NaMgYI6 (P312) was studied in AM05, where its calculated band gap equals 2.90 eV.

Within SevenNet-l3i5 (machine-learned potential), Pb2SnTiO6 (R3m) (remark: without LO-TO splitting) is found to have a highest zone-center phonon frequency of 736 cm⁻¹.

Within DFT (PBEsol), Pu4As3P (Pm-3m) is found to have a volume of 23.4 Å³ per atom.

TiCoSi (Pnma) was studied in LAK, where its density of states within about 0.4 eV of the Fermi level equals 0.684 states/eV per atom.

Sn2TiS4Se2 (P3m1) was studied in HSE06+D3, where its density equals 4.536 g/cm³, its mean distance to the nearest neighbour equals 2.546 Å, its lattice constant a equals 3.629 Å, its lattice constant c equals 18.34 Å and its mean distance from the Sn site to its 6 nearest neighbours equals 2.602 Å.

C26H34N4 (P-1) (at 3 GPa) was studied in r2SCAN+rVV10, where its calculated band gap equals 1.61 eV.

Within r2SCAN meta-GGA, MgCrGaO4 (Imma) (remark: not the ground state) is found to have a volume of 10.1 Å³ per atom.

Within r2SCAN meta-GGA, C4H14I2CoN2O6 (P21/c) is found to have a bulk modulus of 11 GPa.

UCuC2 (P4/nmm) was studied in r2SCAN meta-GGA (remark: doubtful), where its volume equals 11.6 Å³ per atom.

Within r2SCAN meta-GGA, LuYAl6 (P4/mmm) is found to have a formation energy of -0.45 eV per atom.

Within HSE06 hybrid DFT, SrNiBr6 (R-3) is found to have a calculated band gap of 1.32 eV.

Ga2SbPAs2 (Imm2) (in the unit cell of Ga2AlPAs2) was studied in DFT (PBEsol), where its density of states within about 0.2 eV of the Fermi level equals 0.433 states/eV per atom.

Within SOGGA11, Pt2CoPdNi4Si4 (Amm2) (biaxially strained by +1% in the (001) plane, cell otherwise fixed) is found to have a calculated band gap of 0.00 eV.

Within SevenNet-l3i5 (machine-learned potential), Hf3VFe4 (P4/mmm) is found to have a lowest optical phonon at the zone centre (negative if imaginary) of 38.80 cm⁻¹.

NiAg5In4 (C2/m) was studied in PET-OMat-S (machine-learned potential), where its volume equals 21.3 Å³ per atom.

Within PET-MAD-S 1.6 (machine-learned potential), Pb4ZnSeTe4 (R3m) is found to have a lowest optical phonon at the zone centre (negative if imaginary) of -31.54 cm⁻¹.